Simulation summary

Q: What does PBEsol+U give for the (100) ZnTe surface in Pmmn, no. 59 (thickness t = 8.6 Å)?
A: The electron affinity (EA) is 3.66 eV.
When ZnTe (F-43m) is measured, the electron affinity is 3.5 eV (300 K).

Task: estimate the GGA-PBEsol result for the (100) Li₂TlAsS₄ surface in I-42m, no. 121 (thickness t = 16.5 Å).
Answer: electron affinity (EA) 4.58 eV

Q: What does SCAN+rVV10 give for a sheet of GeSSe in P21/c (2 layers)?
A: The electron affinity (EA) is 3.94 eV.

Q: What does vdW-DF2 give for the (010) surface of Ir2S3 in Pbcn (9.0 Å film)?
A: The electron affinity (EA) is 5.27 eV.

Task: estimate the HSE06 hybrid DFT result for N substituting for Se (site 3 of 3) in a sheet of In8Te2Se3S3 (1 in 6) (remark: doubtful).
Answer: electron affinity (EA) 4.77 eV

Task: estimate the r2SCAN+D4 result for the (001) surface of Ag2SO3 in P21/c (4.7 Å film).
Answer: electron affinity (EA) 3.36 eV

Task: estimate the GGA-PBEsol result for the (010) In₃Al₂P₄As surface in Imm2, no. 44 (thickness t = 8.1 Å).
Answer: electron affinity (EA) 4.19 eV

Task: estimate the HSE06 hybrid DFT result for the (100) BaIn₂Te₄ surface in P4/nbm, no. 125 (thickness t = 12.7 Å).
Answer: electron affinity (EA) 3.99 eV

Q: What does r2SCAN meta-GGA give for the (110) Cu₂SnSSe₂ surface in Cmc2₁, no. 36 (thickness t = 5.9 Å)?
A: The electron affinity (EA) is 4.57 eV.

Q: What does DFT-LDA give for a sheet of MgBi2Te4 in R-3m (1 layer)?
A: The electron affinity (EA) is 4.27 eV.

Q: What does HSE06 hybrid DFT give for the (010) In₅N₂As₂Sb surface in Cm, no. 8 (thickness t = 8.0 Å)?
A: The electron affinity (EA) is 4.05 eV.

Task: estimate the DFT-LDA result for the (11-20) CsBr₃ surface in R-3m, no. 166 (thickness t = 9.6 Å).
Answer: electron affinity (EA) 4.75 eV

Task: estimate the GGA-PBEsol result for the (110) Sc₂InAlN₄ surface in P4mm, no. 99 (thickness t = 11.1 Å).
Answer: electron affinity (EA) 3.23 eV

Task: estimate the SG4 result for the (11-20) ordered Mg₀.₂Cd₀.₈Te surface in R3m, no. 160 (thickness t = 9.2 Å).
Answer: electron affinity (EA) 3.66 eV

Task: estimate the HSEsol result for a sheet of InSbO3 in R-3 (3 layers).
Answer: electron affinity (EA) 2.01 eV

Task: estimate the GGA-PBEsol result for the (010) Cu₂SiSeTe₂ surface in Cmc2₁, no. 36 (thickness t = 10.5 Å).
Answer: electron affinity (EA) 4.63 eV

Q: What does DFT-LDA give for the (010) surface of Mg2CdS2Se in Cmc21 (7.1 Å film)?
A: The electron affinity (EA) is 4.04 eV.

Task: estimate the HLE16 result for the (100) Ca₄GeS₅ surface in I4, no. 79 (thickness t = 13.3 Å).
Answer: electron affinity (EA) 2.53 eV

Task: estimate the r2SCAN+rVV10 result for a sheet of HfZrS4 in C2/m (2 layers).
Answer: electron affinity (EA) 5.27 eV

Task: estimate the GGA-PBEsol result for the (010) surface of BaWN3 in C2/m (3.9 Å film).
Answer: electron affinity (EA) 2.22 eV

Task: estimate the r2SCAN meta-GGA result for the (100) BaCuPS₄ surface in I-4, no. 82 (thickness t = 13.5 Å).
Answer: electron affinity (EA) 2.58 eV

Task: estimate the r2SCAN meta-GGA result for the (001) SrGeN₂ surface in P2₁/c, no. 14 (thickness t = 13.1 Å).
Answer: electron affinity (EA) 1.48 eV

Task: estimate the EV93 result for the (11-20) Cd₄HgSTe₄ surface in R3m, no. 160 (thickness t = 4.5 Å).
Answer: electron affinity (EA) 3.08 eV

Task: estimate the r2SCAN meta-GGA result for a slab cut parallel to the (010) plane of Ba₃In₂Bi₄ (thickness: approx. 7 Å, indexing: ordered cell).
Answer: electron affinity (EA) 3.17 eV

Q: What does HSE06 hybrid DFT give for the (100) surface of BeCu2Br4 in I-42m (11.2 Å film)?
A: The electron affinity (EA) is 2.98 eV.

Task: estimate the rVV10 result for an ultrathin sheet of InBiS in C2/m, no. 12 (1-layer-thick film).
Answer: electron affinity (EA) 3.90 eV

Q: What does HSE06 hybrid DFT give for the (11-20) surface of ScInN2 in P3m1 (7.1 Å film)?
A: The electron affinity (EA) is 3.00 eV.

Task: estimate the vdW-DF2 result for the (11-20) surface of PbSnTe2 in R3m (8.8 Å film).
Answer: electron affinity (EA) 4.07 eV

Task: estimate the r2SCAN meta-GGA result for the (100) YBiV₂O₈ surface in I-4m2, no. 119 (thickness t = 10.8 Å).
Answer: electron affinity (EA) 4.45 eV

Task: estimate the r2SCAN meta-GGA result for the (10-10) surface of YAuO2 in P63/mmc (9.2 Å film).
Answer: electron affinity (EA) 2.59 eV

Task: estimate the GGA-PBEsol result for the (11-20) surface of Rb2YScS4 in P-3m1 (5.9 Å film).
Answer: electron affinity (EA) 2.61 eV

Q: What does LAK give for the (100) surface of Pb2Cd2SnSe5 in R-3m (10.7 Å film)?
A: The electron affinity (EA) is 3.99 eV.